First-principles data

[r²SCAN] KLaAg6Sc3NbO12 in P312: formation energy = -2.19 eV/atom
[r²SCAN] N8 Zr7 (130) in #63: work function = 2.31 eV